Computed values

According to r²SCAN, an extra Mn atom in amorphous Al2O3 (charge +3, mean over cells' lowest sites) (remark: this method missed its lab check; a learned potential made the glass) has a distance from Mn to its nearest atom of 1.85 Å.